Calculated properties

Task: estimate the LDA result for Si-doped t-HfO$_{2}$ (P42/nmc, 6.25% Si on cation sites) (in-plane lattice fixed to the polar phase's (111) plane at +1% biaxial strain, most stable orientation of this phase, one Hf$_{30}$Si$_{2}$O$_{64}$ special quasirandom structure) (remark: not checked against measurements; the tetragonal cell is distorted, and is tetragonal only on average).
Answer: shortest lattice parameter of the pseudocubic cell 4.968 Å, intermediate pseudocubic lattice parameter 5.044 Å and max(a$_{pc}$, b$_{pc}$, c$_{pc}$) 5.122 Å

Task: estimate the HSE06 result for 6.25% Ge-substituted monoclinic ZrO$_{2}$, P21/c, with dopant layers occupying successive neighbouring cation planes perpendicular to c of the polar phase (Zr$_{30}$Ge$_{2}$O$_{64}$ supercell, zero stress) (remark: not checked against measurements).
Answer: shortest lattice parameter of the pseudocubic cell 5.131 Å, intermediate pseudocubic lattice parameter 5.147 Å and max(a$_{pc}$, b$_{pc}$, c$_{pc}$) 5.354 Å

Q: What does r²SCAN+rVV10 give for Ge-doped m-ZrO$_{2}$ (P21/c), 18.8 cat% Ge (cell and ions relaxed to zero stress, single Zr$_{26}$Ge$_{6}$O$_{64}$ SQS cell) (remark: not checked against measurements; the monoclinic phase is strongly distorted)?
A: The shortest lattice parameter of the pseudocubic cell is 5.058 Å, the intermediate pseudocubic lattice parameter is 5.078 Å and the max(a$_{pc}$, b$_{pc}$, c$_{pc}$) is 5.378 Å.

Q: What does LDA give for HfO$_{2}$ in the tetragonal P42/nmc phase with 6.25% indium and 6.25% tantalum substitution on the cation sublattice (cell and ions relaxed to zero stress, single Hf$_{28}$In$_{2}$Ta$_{2}$O$_{64}$ SQS cell) (remark: not checked against measurements)?
A: The shortest lattice parameter of the pseudocubic cell is 5.015 Å, the intermediate pseudocubic lattice parameter is 5.015 Å and the max(a$_{pc}$, b$_{pc}$, c$_{pc}$) is 5.130 Å.

Task: estimate the LDA result for HfO$_{2}$ in the tetragonal P42/nmc phase with 12.5% indium and 12.5% tantalum substitution on the cation sublattice (cell and ions relaxed to zero stress, single Hf$_{24}$In$_{4}$Ta$_{4}$O$_{64}$ SQS cell) (remark: not checked against measurements; the tetragonal cell is distorted, and is tetragonal only on average).
Answer: shortest lattice parameter of the pseudocubic cell 5.017 Å, intermediate pseudocubic lattice parameter 5.017 Å and max(a$_{pc}$, b$_{pc}$, c$_{pc}$) 5.162 Å

Q: What does PBEsol give for monoclinic P21/c HfO$_{2}$ with 6.25% cation-site Al doping and 1.56% of O sites vacant for charge compensation (in-plane lattice fixed to the polar phase's (001) plane at +3% biaxial strain, most stable orientation of this phase, one Hf$_{30}$Al$_{2}$O$_{63}$ special quasirandom structure) (remark: not checked against measurements)?
A: The shortest lattice parameter of the pseudocubic cell is 5.066 Å, the intermediate pseudocubic lattice parameter is 5.148 Å and the max(a$_{pc}$, b$_{pc}$, c$_{pc}$) is 5.375 Å.

Task: estimate the PBEsol result for tetragonal P42/nmc ZrO$_{2}$ with Y substituting 6.25% of the cation sites and charge-compensating vacancies on 1.56% of the O sites (in-plane lattice fixed to the polar phase's (001) plane at -2% biaxial strain, most stable orientation of this phase, one Zr$_{30}$Y$_{2}$O$_{63}$ special quasirandom structure) (remark: not checked against measurements).
Answer: shortest lattice parameter of the pseudocubic cell 4.964 Å, intermediate pseudocubic lattice parameter 5.124 Å and max(a$_{pc}$, b$_{pc}$, c$_{pc}$) 5.160 Å

Q: What does r²SCAN+rVV10 give for non-polar orthorhombic (Pbcn) HfO2 with Ca on 3.12% of the cation sites, compensating vacancies on 1.56% of the O sites and uncompensated vacancies on 1.56% of the O sites (stress-free, one quasi-random Hf31CaO62 cell) (remark: not checked against measurements)?
A: The shortest lattice parameter of the pseudocubic cell is 4.923 Å, the intermediate pseudocubic lattice parameter is 5.198 Å and the max(a$_{pc}$, b$_{pc}$, c$_{pc}$) is 5.679 Å.

Task: estimate the r²SCAN result for Pbcn-phase Hf$_{0.5}$Zr$_{0.5}$O$_{2}$ with Sc and Ta substituting 3.12% and 3.12% of the cations, respectively (cell and ions relaxed to zero stress, single Hf$_{15}$Zr$_{15}$ScTaO$_{64}$ SQS cell) (remark: not checked against measurements).
Answer: shortest lattice parameter of the pseudocubic cell 4.936 Å, intermediate pseudocubic lattice parameter 5.224 Å and max(a$_{pc}$, b$_{pc}$, c$_{pc}$) 5.730 Å

Q: What does r²SCAN give for tetragonal P42/nmc ZrO$_{2}$ with Ca substituting 6.25% of the cation sites and charge-compensating vacancies on 3.12% of the O sites (in-plane lattice fixed to the polar phase's (111) plane at -2% biaxial strain, most stable orientation of this phase, one Zr$_{30}$Ca$_{2}$O$_{62}$ special quasirandom structure) (remark: not checked against measurements; the tetragonal cell is distorted, and is tetragonal only on average)?
A: The shortest lattice parameter of the pseudocubic cell is 5.117 Å, the intermediate pseudocubic lattice parameter is 5.129 Å and the max(a$_{pc}$, b$_{pc}$, c$_{pc}$) is 5.160 Å.

Task: estimate the PBEsol result for monoclinic (P21/c) HfO2 with Sn on 6.25% of the cation sites and uncompensated vacancies on 1.56% of the O sites (stress-free, one quasi-random Hf30Sn2O63 cell) (remark: not checked against measurements).
Answer: shortest lattice parameter of the pseudocubic cell 5.088 Å, intermediate pseudocubic lattice parameter 5.181 Å and max(a$_{pc}$, b$_{pc}$, c$_{pc}$) 5.276 Å

Task: estimate the r²SCAN+rVV10 result for antipolar orthorhombic (Pbca) Hf$_{0.5}$Zr$_{0.5}$O$_{2}$ doped with 6.25 cat.% La, charge-compensated by oxygen vacancies on 1.56% of the O sites (in-plane lattice fixed to the polar phase's (001) plane at +2% biaxial strain, most stable orientation of this phase, one Hf$_{15}$Zr$_{15}$La$_{2}$O$_{63}$ special quasirandom structure) (remark: not checked against measurements).
Answer: shortest lattice parameter of the pseudocubic cell 4.966 Å, intermediate pseudocubic lattice parameter 5.167 Å and max(a$_{pc}$, b$_{pc}$, c$_{pc}$) 5.387 Å

Q: What does r²SCAN give for tetragonal HfO$_{2}$ (P42/nmc) whose cation sites are 12.5% Gd and 6.25% Ce and whose O sites are 3.12% vacant for charge compensation (cell and ions relaxed to zero stress, single Hf$_{26}$Gd$_{4}$Ce$_{2}$O$_{62}$ SQS cell) (remark: not checked against measurements; the tetragonal cell is distorted, and is tetragonal only on average)?
A: The shortest lattice parameter of the pseudocubic cell is 5.133 Å, the intermediate pseudocubic lattice parameter is 5.144 Å and the max(a$_{pc}$, b$_{pc}$, c$_{pc}$) is 5.234 Å.

Task: estimate the r²SCAN result for m-Hf$_{0.5}$Zr$_{0.5}$O$_{2}$ (space group P21/c) with substitutional La at 6.25% of cation sites and F at 3.12% of anion sites (cell and ions relaxed to zero stress, single Hf$_{15}$Zr$_{15}$La$_{2}$O$_{62}$F$_{2}$ SQS cell) (remark: not checked against measurements).
Answer: shortest lattice parameter of the pseudocubic cell 5.191 Å, intermediate pseudocubic lattice parameter 5.226 Å and max(a$_{pc}$, b$_{pc}$, c$_{pc}$) 5.363 Å

Task: estimate the LDA result for monoclinic P21/c Hf$_{0.5}$Zr$_{0.5}$O$_{2}$ with 3.12% cation-site Ca doping and 1.56% of O sites vacant for charge compensation (in-plane lattice fixed to the polar phase's (001) plane at -1% biaxial strain, most stable orientation of this phase, one Zr$_{16}$Hf$_{15}$CaO$_{63}$ special quasirandom structure) (remark: not checked against measurements).
Answer: shortest lattice parameter of the pseudocubic cell 4.951 Å, intermediate pseudocubic lattice parameter 5.147 Å and max(a$_{pc}$, b$_{pc}$, c$_{pc}$) 5.280 Å

Q: What does PBEsol give for monoclinic (P21/c) ZrO2 with La on 12.5% of the cation sites and compensating vacancies on 3.12% of the O sites, with the dopants filling adjacent cation planes in turn, normal to the polar phase's a axis (Zr$_{28}$La$_{4}$O$_{62}$ supercell, zero stress) (remark: not checked against measurements)?
A: The shortest lattice parameter of the pseudocubic cell is 5.204 Å, the intermediate pseudocubic lattice parameter is 5.221 Å and the max(a$_{pc}$, b$_{pc}$, c$_{pc}$) is 5.356 Å.